Computed values

compound	symmetry	case	theory	remark	indium-115 isotropic HFC constant [MHz]	¹¹⁵In anisotropic HF coupling A<sub>aniso</sub> (A∥ = A<sub>iso</sub> + 2A_aniso) [MHz]
bixbyite In2O3	Ia-3	vanadium (V, which isn't a vacancy) on In's site, charge 0, spin 1, on the In site with 6 O at a mean 2.19 Å, about C2 symmetry, nucleus: In with 6 O at 2.12 to 2.25 Å, 3.82 Å from the atom with the most spin, mean of 2 alike	r²SCAN on HSE06 geometries	rough, as it's sensitive to the k-mesh; the isotropic part lacks core polarization	3.87	0.35